Computed values

Task: estimate the DFT (PBE) result for neutral interstitial nitrogen in PtTe (R-3m) (supercell size: 28 atoms).
Answer: density of states within about 0.4 eV of the Fermi level 0.446 states/eV per atom

Q: What does WC give for a phosphorus dopant on an oxygen site (site 3 of 4) in MoO9Re2 (Cmmm) (site fraction 1/18)?
A: The density of states within about 0.4 eV of the Fermi level is 0.384 states/eV per atom.

Q: What does r2SCAN meta-GGA give for neutral antisite gold on the magnesium sublattice in CsCl-type AuMg (supercell size: 32 atoms)?
A: The density of states within about 0.4 eV of the Fermi level is 0.253 states/eV per atom.

Task: estimate the DFT (PBEsol) result for an arsenic dopant on a germanium site (next to 2 Si and 2 Sn) in CGe3Si3Sn (Pm) (dopant: As, 8.33%).
Answer: density of states within about 0.4 eV of the Fermi level 0.188 states/eV per atom

Task: estimate the r2SCAN meta-GGA result for HfSi8Ti3 (C2).
Answer: density of states within about 0.4 eV of the Fermi level 0.257 states/eV per atom

Q: What does DFT-LDA give for the neutral oxygen vacancy (next to 1 Sb and 2 V) in O4SbV (I-4m2) (supercell size: 24 atoms)?
A: The density of states within about 0.4 eV of the Fermi level is 0.380 states/eV per atom, the spin polarisation near the Fermi level is -3.40 %, the net spin moment of the cell is 0.627 μB and the largest spin moment on one atom is 1.423 μB.

Q: What does DFT (PBEsol) give for Co substituting for Ni in NiCuAl3 (P3m1) (25% Co)?
A: The density of states within about 0.4 eV of the Fermi level is 0.241 states/eV per atom.

Task: estimate the DFT (PBE) result for the neutral carbon vacancy (next to 1 Si and 3 Ta) in C2SiTa (P63mc) (supercell size: 32 atoms).
Answer: density of states within about 0.4 eV of the Fermi level 0.353 states/eV per atom